{"compound": "zinc-blende AlAs", "space_group": "F-43m", "system": "Mo on Al's site", "method": "HSE", "no-phonon line energy for hole trapping by the defect in charge state 0 [eV]": 1.13, "lattice relaxation energy for hole capture by the 0 charge state [eV]": 0.26, "⟨ħω⟩ (h⁺ capture, initial q = 0) [meV]": 34, "S (Huang–Rhys, lower bound) for h⁺ capture at q = 0": 7.6, "classical NMP hole-capture barrier (initial charge state 0) [eV]": 0.75, "luminescence band maximum for radiative capture of a hole by the defect with charge 0 [eV]": 0.88}
{"compound": "bare Mo(110)", "system": "band of the rock of NH2 bonded to Mo and N (mixed with the twist of NH2 bonded to Mo and N; bend of NH bonded to two Mo and N; one mode per cell) at the reacting site after the step N2H4 → NHNH2* + H* (N2H4 dissociates at a bond to H), 1.1 nm² cell", "method": "r2SCAN+rVV10", "remark": "the product may have lower forms", "relative contribution of the named vibration to the band [%]": 60}
{"compound": "4H-CSi", "system": "complex of an Al atom occupying a Si lattice site and an Al atom occupying a Si lattice site (Al_Si–Al_Si), 4H polytype, charge 0, spin 1, on the quasi-cubic site of Si and the quasi-cubic site of Si, about Cs symmetry, nucleus: C with 3 Si at 1.85 to 1.86 Å and 1 Al at 2.00 Å, 3.15 Å from the atom with the most spin, mean of 2 alike", "method": "DD-PBE0 on HSE06 geometries", "remark": "the ground state is unsure; probably depends on the cell's size", "isotropic HFCC for ¹³C [MHz]": 6.09, "dipolar part of the ¹³C hyperfine interaction, (A∥ − A_iso)/2 [MHz]": 5.58, "site spin magnetisation (Voronoi-cell integration) [electrons]": 0.135}
{"compound": "anatase O2Ti", "system": "complex of an Y atom occupying a Ti lattice site and an Al atom occupying a Ti lattice site (Y_Ti–Al_Ti), charge state 0", "method": "r²SCAN", "remark": "such values missed their lab check", "initial-state O 1s core-level shift ΔEB with respect to the perfect crystal for the atom at 3.6 Å from the defect centre [eV]": 0.02, "initial-state O 1s core-level shift ΔEB with respect to the perfect crystal for the atom at 4.1 Å from the defect centre [eV]": -0.16, "initial-state O 1s core-level shift ΔEB with respect to the perfect crystal for the atom at 5.9 Å from the defect centre [eV]": 0.45}
{"compound": "α-cristobalite SiO2(101) slab terminated by 2.4 Me3SiO and 2.4 OH groups per nm² of surface", "system": "Si atom (in a molecule with no bond to the surface; bonded to 3 O and C) of intact adsorbed (3-aminopropyl)triethoxysilane, adsorbed at an areal density of 0.61/nm²", "method": "PBEsol ΔSCF on r2SCAN+rVV10 geometries", "remark": "its lab check passed, but had no case like this; one of several forms of this termination", "Si 2p3/2 binding energy (referenced to the vacuum level of the adsorbate-free surface, calibrated to one measured line) [eV]": 106.36, "Si 2p3/2 binding energy shift relative to the substrate peak [eV]": -1.22}
{"compound": "TS-2 of aqueous HF2⁻ attack cleaving the Ge–Ge bond in Ge(GeH3)(OH)2-GeH3, a germanium cluster model", "system": "4 further explicit waters, etchant at 1 mol/L, associative path; at this point: Ge-Ge breaks and H transfer", "method": "ωB97M-V/SMD//B3LYP-D4", "Wiberg bond index (WBI) for the Ge-Ge bond to the departing group": 0.12, "q_IAO(central Ge) [e]": 1.35, "leaving-germanium IAO charge [e]": -0.37}
{"compound": "uncovered (111) face of rhodium", "system": "F atom (in F5W; bonded to W; F-W 1.85 Å; one of 2 alike) of the adsorbed product of the step WF6 → WF5* + F*, adsorbed at an areal density of 1.01/nm²", "method": "PBEsol ΔSCF on r2SCAN+rVV10 geometries", "remark": "not checked against measurements; the product may have lower forms", "ΔBE(F 1s) vs. F bonded to W in WF6(g) (adsorbate-free surface work function Φ added) [eV]": -3.63}
{"compound": "AsGa", "system": "complex of an As vacancy and a C atom occupying an As lattice site (V_As–C_As), charge -1, spin 1/2, about C1 symmetry, nucleus: Ga with 3 As at 2.50 to 2.65 Å and 1 Ga at 2.84 Å, 3.51 Å from the atom with the most spin", "method": "DD-PBE0 on HSE06 geometries", "remark": "this charge is never the stable one; the isotropic part lacks core polarization", "gallium-69 contact hyperfine constant [MHz]": 202, "⁶⁹Ga anisotropic hyperfine parameter b (A∥ = a + 2b) [MHz]": 7.93}
{"compound": "amorphous In-Ga-Zn-O (In:Ga:Zn = 1:4:1)", "system": "In atom (bonded to 6 O; 3.38 Å from the defect) at an O vacancy (charge +2; the missing O was bonded to 3 Ga; nearest metals Ga at 1.6 Å, Ga at 2.3 Å, Ga at 3.0 Å, Ga at 3.2 Å and Ga at 3.3 Å)", "method": "HSE06 on r2SCAN geometries", "remark": "such values missed their lab check, which had only other elements; a learned potential made the glass; includes a lasting rearrangement of the glass", "¹¹⁵In quadrupole coupling C_Q (eQV_zz/h) [MHz]": 203}
{"compound": "a-In-Ga-O (cation ratio In:Ga = 1:1)", "system": "O atom (bonded to 2 In and 1 Ga; 2.74 Å from the defect) at an O vacancy (charge +2; the missing O was bonded to 1 In and 2 Ga; nearest metals Ga at 1.8 Å, Ga at 2.3 Å, In at 2.5 Å, In at 3.1 Å and In at 3.4 Å)", "method": "r²SCAN", "remark": "such values missed their lab check; a learned potential made the glass", "NQCC C_Q for ¹⁷O [MHz]": 4.94, "EFG asymmetry parameter η": 0.26}
{"compound": "amorphous In-Ga-Zn-O (In:Ga:Zn = 1:1:4)", "system": "O atom (bonded to 1 In, 1 Ga and 2 Zn; 3.21 Å from the defect) at interstitial H (charge -1; as H on metal; nearest metals Zn at 1.6 Å, Zn at 1.7 Å, In at 2.9 Å, In at 2.9 Å and Zn at 3.0 Å)", "method": "LAK on r2SCAN geometries", "remark": "such values missed their lab check; a learned potential made the glass; usually not the lowest form at this charge", "NQCC C_Q for ¹⁷O [MHz]": 1.70}
{"compound": "SrZrO3 perovskite with 2 In on Zr sites and 1 oxygen vacancy per 8 f.u.", "system": "most stable of the arrangements considered, mechanically free, symmetry Pm, pseudocubic a, b, c from shortest to longest", "method": "LDA", "remark": "the same calculation in r2SCAN+rVV10 missed its lab check", "polar soft-mode frequency ωSM along a [cm⁻¹]": 107, "polar soft-mode frequency ωSM along b [cm⁻¹]": 224, "polar soft-mode frequency ωSM along c [cm⁻¹]": 235, "soft-mode share of the a-axis lattice permittivity": 0.16, "b-axis soft-mode contribution normalized to the b-axis ionic dielectric constant": 0.26, "fractional soft-mode contribution to ε_ion along c": 0.13}
{"compound": "Si-doped monoclinic Hf0.75Zr0.25O2 (P21/c) with 6.25% of cation sites substituted", "system": "fully relaxed, single Hf23Zr7Si2O64 SQS", "method": "GGA-PBEsol", "remark": "not checked against measurements", "minimum pseudocubic lattice parameter [angstrom]": 5.108, "intermediate edge length of the pseudocubic cell [angstrom]": 5.112, "longest edge of the pseudocubic cell [angstrom]": 5.323}
{"compound": "an antiparallel bilayer of CdI2-type ZnCl2 on PtS2 in AbC BaC stacking", "system": "sites lettered from the bottom, anions in capitals, strained to a common lattice", "method": "rev-vdW-DF2 with spin-orbit coupling", "remark": "not checked against measurements", "highest valence-band energy minus the top-side vacuum energy, at 0.33 of the way from the Γ point to the K point [eV]": -6.320, "layer-projected weight of the valence band maximum (VBM) on layer 1 from the bottom [%]": 96, "layer-projected weight of the valence band maximum (VBM) on layer 2 from the bottom [%]": 4, "energy of the conduction band bottom at 0.46 of the Γ-to-M distance, measured from the vacuum level above [eV]": -4.654, "proportion of the conduction-band-edge state localised in layer 1 from the bottom [%]": 99, "proportion of the conduction-band-edge state localised in layer 2 from the bottom [%]": 1}
{"compound": "clean (100) facet of the cubic polymorph of TaN (distorted structure)", "system": "I atom (bonded to Ta of the surface; one of 2 alike) of reacted SiI4 (split into I2Si (on Ta) and 2 × I (on Ta)), adsorbed at an areal density of 0.65/nm²", "method": "PBEsol ΔSCF on r2SCAN+rVV10 geometries", "remark": "not checked against measurements; the thin slab distorts; the surface is metastable, as it has a lower form; the slab is probably too thin, so it may be 0.4 eV off; other products may be lower", "ΔBE(I 3d5/2) vs. I bonded to Si in SiI4(g) (adsorbate-free surface work function Φ added) [eV]": -3.70}
{"compound": "V/N co-substituted polar orthorhombic ZrO2, V at 12.5% of the cation sublattice and N at 6.25% of the anion sublattice", "system": "zero stress, one Zr28V4O60N4 SQS supercell, coherent switching path through the t-phase", "method": "r2SCAN+rVV10", "remark": "not checked against measurements; the polar phase is strongly distorted; a more distorted form of the stress-free polar phase is lower", "activation barrier for ferroelectric switching [meV per formula unit]": 55.8, "E_reversed − E_initial (dopants fixed in place) [meV per formula unit]": 35.4, "Ps along c (ΔP/2) [μC cm⁻²]": 37.3}
{"compound": "solution-phase oxidation by HO2⁻ of the Ge–Si linkage in Ge(SiH3)F2–SiH3 (a cluster mimicking SiGe, with water as solvent)", "system": "3 additional explicit water molecules, 1 M etchant, stepwise oxidation, alternative to the lowest pathway found", "method": "PBE0-D3(BJ)/SMD//B3LYP-D4", "remark": "this method missed its lab check; rough, as a constrained structure stands in for a saddle; ωB97M-V's barriers for Ge and SiGe are far above those from measured etch rates", "ΔG‡ at 25 °C (maximum rise in G from the reactants or any prior minimum) [kJ/mol]": 62.7}
{"compound": "a-InGaZnO4 obtained at a quenching rate of 270 K ps⁻¹", "system": "O atom (neighbours Ga at 1.94 Å (which has 3 O), In at 2.11 Å (5 O), In at 2.20 Å (5 O), In at 2.28 Å (6 O); 3.57 Å from the defect) at an O vacancy holding one H (charge 0; as H on metal; the missing O was bonded to 2 In and 1 Ga; nearest metals Ga at 1.9 Å, In at 2.3 Å, Zn at 2.7 Å, In at 2.7 Å and In at 3.6 Å)", "method": "HSE06 on r2SCAN geometries", "remark": "a learned potential made the glass; it may ionize in a larger cell; this form is never the stable one in HSE06", "site-projected s spin magnetisation (PAW sphere) [electrons]": 0.009, "on-site p spin magnetisation within the PAW radius [electrons]": 0.041}
{"compound": "zinc-blende GaSb", "space_group": "F-43m", "system": "H on Sb's site, neutral, H relaxed off the site, like an interstitial beside a vacancy, 1e20 defects/cm³", "method": "r2SCAN + T-matrix and Boltzmann transport", "remark": "this method missed its lab check; rough, as an atom is too loosely held to be harmonic", "average phonon-defect relaxation rate 1/τ at 0.5 THz, force-constant change only [ns⁻¹]": 1.8, "average phonon-defect relaxation rate 1/τ at 1 THz, force-constant change only [ns⁻¹]": 52, "average phonon-defect relaxation rate 1/τ at 1.5 THz, force-constant change only [ns⁻¹]": 85, "average phonon-defect relaxation rate 1/τ at 2 THz, force-constant change only [ns⁻¹]": 100, "average phonon-defect relaxation rate 1/τ at 3 THz, force-constant change only [ns⁻¹]": 170}
{"compound": "gaseous BHMe", "system": "name: hydrido(methyl)boron", "method": "binary-encounter-Bethe (BEB) theory on G0W0 levels//ωB97X-D3(BJ)", "remark": "this method missed its lab check", "peak electron-impact TICS [Å²]": 5.86}
{"compound": "aqueous cleavage of the Si-Si bond of SiH(OSiH3)2-SiH3 (a cluster model of silicon's native oxide) by F⁻ with NH4⁺", "system": "microsolvated by 3 additional H2O, c(preassociated etchant) = 1 mol/L, associative path", "method": "ωB97M-V/SMD//B3LYP-D4", "remark": "this method missed its lab check; the change with temperature is unreliable; B3LYP-D4 and ωB97M-V disagree, so the saddle may be misplaced", "ΔG‡ at 80 °C (maximum rise in G from the reactants or any prior minimum) [kJ/mol]": 66.2, "log10 k (Eyring, per bond, k in s⁻¹, 80 °C, 1 M preassociated etchant)": 3.1}
{"compound": "the gas-phase reaction CF2C(OH)CHC(CF3)OH → CF2C(O)CHC(CF3)OH + H", "method": "PBE0-D3(BJ)", "remark": "not checked against measurements", "molar reaction enthalpy at 298 K [kJ/mol]": 280.3, "reaction entropy at 298 K and 1 bar [J/(mol K)]": 113}
{"compound": "fluorinated m-HfO2(001) with 7.6 bridging F/nm²", "system": "surface Hf atom (bonded to 4 O and 2 F, and to O of the adsorbate; 1.1 Å below the adsorbate-free surface's top heavy atom) beside intact adsorbed O3, adsorbed at an areal density of 0.95/nm²", "method": "r2SCAN ΔSCF on r2SCAN+rVV10 geometries", "remark": "its lab check passed, but had no case like this; one of several forms of this termination; the surface is metastable, as it has a lower form; its calibration, in a metal, may not carry over; less sure for a transition metal in a compound", "Hf 4f7/2 binding energy (referenced to the vacuum level of the adsorbate-free surface, calibrated to one measured line) [eV]": 22.73}
{"compound": "tetragonal (P42/nmc) ZrO2 with Si on 3.12% of the cation sites and Ti on 3.12% of the cation sites", "system": "stress-free, one quasi-random Zr30SiTiO64 cell", "method": "HSE06 on r2SCAN+rVV10 geometries", "remark": "the same calculation in r2SCAN+rVV10 missed its lab check; the polar phase is strongly distorted", "total energy relative to the ferroelectric orthorhombic phase (Pca21) [meV per formula unit]": -8.9}